Simulation summary

Zr6RuBi2 (P-62m) / Eliashberg theory (on r2SCAN's linear response, with PBEsol's spin-orbit correction) / ξ_clean 21.6 nm / electron–phonon coupling constant times mean square phonon energy (r2SCAN, including any spin–orbit correction) 159 meV² / logarithmic moment ω_log of the Eliashberg spectral function at the r2SCAN level, after any spin-orbit correction 8.2 meV
Zr₃PbO (Cmcm) / Eliashberg theory (on r2SCAN's linear response, with PBEsol's spin-orbit correction) / ξ_clean 13.7 nm / electron–phonon coupling constant times mean square phonon energy (r2SCAN, including any spin–orbit correction) 438 meV² / logarithmic moment ω_log of the Eliashberg spectral function at the r2SCAN level, after any spin-orbit correction 13.7 meV